First-principles data

When B at an interstitial site of the Σ5 (310)[001] symmetrical tilt boundary in CsCl-structured RhAl (areal solute density 1/0.84 nm⁻²) is calculated with DFT-r2SCAN (remark: not checked against measurements), the segregation energy from an interstitial site in bulk RhAl (negative if bound) (most stable site) is -4.68 eV.
We ran DFT-r2SCAN on interstitial B at the coincidence interface of RhAl(110) with O-terminated α-quartz SiO2(0001) (one solute atom per 1.25 nm², matched at 10:6 surface cells, rotated by 0°, SiO2 strained by 0.9% and -1.1%) (remark: not checked against measurements; an idealized interface, with no sites tried inside the SiO2; the partner has distorted; a lower structure may exist) and found that its segregation energy from an interstitial site in bulk RhAl (negative if bound) (most stable site) is -4.96 eV.